| compound | case | theory | remark | E_mix (reference: Pb4SSe2Te and Ge4SSe2Te sheets of the same type) [meV per atom] |
|---|---|---|---|---|
| Pb3GeSSe2Te | 2D sheet | PBEsol | - | -10.18 |
| Pb2Ge2SSe2Te | 2D sheet | PBE | doubtful: the cell and its end members may not have kept one structure | 53.44 |